Simulation summary

NaGeP (space group R3m), Li substituting for Na, 1 in 16; r²SCAN; calculated widest DOS gap near the Fermi level E$_{F}$: 0.889 eV; calculated energy separation between the highest filled and lowest empty states: 0.889 eV
VOF$_{2}$ (space group No. 14), substitutional As impurity at the O site ($\mathrm{As_{O}}$), 1 of 8 replaced; HSE06; calculated widest DOS gap near the Fermi level E$_{F}$: 0.625 eV; calculated energy separation between the highest filled and lowest empty states: 0.625 eV; total spin moment per cell: 11 Bohr magnetons; highest spin moment of any atom: 1.984 Bohr magnetons
Mg$_{4}$NiO$_{5}$ (space group No. 12); revPBE0; calculated widest DOS gap near the Fermi level E$_{F}$: 6.040 eV; calculated energy separation between the highest filled and lowest empty states: 6.040 eV; highest spin moment of any atom: 1.702 Bohr magnetons
Zn3Se2Te (space group P63mc); RS-DDH; calculated widest DOS gap near the Fermi level E$_{F}$: 1.342 eV; calculated energy separation between the highest filled and lowest empty states: 1.342 eV
SnS (space group No. 83), substitutional Te impurity at the S site (TeS) (site 1 of 2), 1 of 16 replaced; HSE12+SOC; calculated widest DOS gap near the Fermi level E$_{F}$: 0.983 eV; calculated energy separation between the highest filled and lowest empty states: 0.983 eV [measured: undoped SnS (orthorhombic, distorted NaCl): band gap 1.09 eV (300 K, direct)]
MgBe$_{2}$P$_{2}$ (space group No. 164), neutral Be monovacancy (VBe), supercell size: 45 atoms; r²SCAN; calculated widest DOS gap near the Fermi level E$_{F}$: 1.023 eV; calculated energy separation between the highest filled and lowest empty states: 0.000 eV
HgZn$_{5}$S$_{3}$Se$_{3}$ (space group No. 25); HSEsol+SOC; calculated widest DOS gap near the Fermi level E$_{F}$: 1.678 eV; calculated energy separation between the highest filled and lowest empty states: 1.678 eV
Na5MoNO4 (space group Cmcm), C substituting for N, 1 in 4; HSE06; calculated widest DOS gap near the Fermi level E$_{F}$: 1.670 eV; calculated energy separation between the highest filled and lowest empty states: 1.169 eV; total spin moment per cell: 1 Bohr magnetons